Simulation summary

Formula, System, Theory, Remark, Result
gas-phase dissociative ionization e⁻ + LaH(OEt)2 → La(OEt)2 + H⁺ + 2 e⁻, -, PBE0-D3(BJ)//ωB97X-D3(BJ), not checked against measurements, thermodynamic energy threshold E_thr at 0 K 16.28 eV
c-BN, "H_{i}-Si_{B} pair, charge +1, spin 1/2, about C3v symmetry", DD-PBE0 on HSE06 geometries, this charge is never the stable one, total spin-up minus spin-down population of the B atoms 0.10 electrons; total spin-up minus spin-down population of the H atoms 0.47 electrons; total spin-up minus spin-down population of the N atoms 0.40 electrons; total spin-up minus spin-down population of the Si atoms 0.03 electrons
CH2C* → CHC* + H* on Ir(100), -, r²SCAN+rVV10//rev-vdW-DF2, the same calculation in rev-vdW-DF2 missed its lab check, activation barrier relative to the adsorbed reactant 0.37 eV
hydroxylated m-ZrO2(-111) at a bridging OH coverage of 4.5 nm⁻², "Zr atom (in C4H12N2Zr; bonded to 2 N, and to 4 O of the surface) of the adsorbed product of the step O-H* + O-Zr(NMe2)3* → (O)2Zr(NMe2)2* + HNMe2 (earlier: Zr(NMe2)4 binds at O-H and loses NMe2 as HNMe2), coverage 0.75 per nm²", r²SCAN ΔSCF on r²SCAN+rVV10 geometries, "its lab check passed, but had no case like this; its calibration, in a metal, may not carry over; the product may have lower forms; less sure for a transition metal in a compound", "Zr 3d5/2 BE (vs. E_vac of the adsorbate-free surface, one-point calibration to experiment) 185.16 eV"